{"formula": "Sn4Ag3PdSr2", "sg": "P-4m2", "xc": "DFT (r2SCAN)", "DOS at E_F [per eV per atom]": 0.45}